Calculated properties

CaFeGe₂Ir (I4̄m2), (100) facet, 4.1 Å film / DFT-r2SCAN (remark: doubtful: it includes the strain energy of another functional's geometry) / surface energy: 1.2 J/m²